First-principles data

crystal  space group  system  method  remark  result
orthorhombic K2TlCl3  Immm, No. 71  -  LDA  -  calculated band gap 3.7 eV
tetragonal RuCu2Al4  I4/mmm, No. 139  -  HSE06  doubtful: it includes the strain energy of another functional's geometry  enthalpy of formation -0.4 eV/atom
tetragonal Ca2PdSn  P4/mmm, No. 123  -  HISS  doubtful  DOS near EF (about ±0.2 eV) 0.317 states/eV per atom; mean Fermi speed 7.478 10⁵ m/s
MoTeS4  P2/m  +3% biaxial strain in the (100) plane  LDA  -  calculated band gap 0.0 eV
In2Al3N5  R3m  +2% biaxial strain in the (0001) plane, other dimensions held  SevenNet-0+D3(BJ) (machine-learned potential)  -  strain energy Es 12.57 meV/atom; average in-plane stress (σxx + σyy)/2 (tensile > 0) 7.712 GPa
cubic CaHe2TiF6  Fm-3m, No. 225  on the lattice of CaHe2ZrF6  HSE06  -  calculated band gap 6.8 eV
orthorhombic CdZn4Se3Te2  Imm2, No. 44  -  Stillinger-Weber (force field)  -  average volume per atom 26 Å3/atom
rhombohedral Na4SrP2  R-3m, No. 166  -  HSE06  -  enthalpy of formation -0.6 eV/atom
Li4Mg2ZnCdAs4  I-42m  -  SCAN  -  electron band mass 0.12 m_e
trigonal Zr3S4Te2  P-3m1, No. 164  -  LDA  -  average volume per atom 23 Å3/atom
tetragonal CsAgTe  P4/nmm, No. 129  -  PBEsol  -  calculated minimum direct band gap 0.951 eV
trigonal ordered AlP0.5Sb0.5  P3m1, No. 156  at 1 GPa  SCAN  -  average volume per atom 24 Å3/atom